Simulation summary

Q: What does DFT (r2SCAN) give for Hg4Zn4Se5S3 in P1?
A: The computed band gap is 0.7 eV.

Q: What does PBE0 give for KRbZrClI$_3$Br$_2$ in P1, no. 1?
A: The transverse speed of sound in a polycrystal is 0.897 km/s and the elastic Debye temperature is 86.74 K.

Task: estimate the DFT (r2SCAN) result for In$_4$Al$_2$As$_3$Sb$_3$ in P3m1, no. 156 (remark: without LO-TO splitting).
Answer: highest zone-center phonon frequency 344 cm⁻¹

Q: What does DFT (PBEsol) give for SrPbAlNbO$_6$ in F$\bar{4}$3m, no. 216?
A: The formation energy is -2.7 eV per atom.

Task: estimate the DFT (PBEsol) result for SnPtTe4 in P2/m.
Answer: formation energy -0.2 eV per atom

Q: What does hybrid DFT (HSE06) give for MgCd3O4 in P-43m?
A: The volume is 15 Å³ per atom.

Q: What does vdW-DF3-opt2 give for NbV$_5$ in Cmmm, no. 65?
A: The density of states within about 0.2 eV of the Fermi level is 1.675 states/eV per atom.

Q: What does DFT (PBEsol) give for Y3In3ZrTe8 in R-3m?
A: The shear modulus (Hill average) is 21.86 GPa, the Young's modulus (Hill average) is 51.99 GPa, the elastic constant C11 is 57.12 GPa, the elastic constant C12 is 12.07 GPa, the elastic constant C13 is 15.72 GPa and the elastic constant C33 is 49.86 GPa.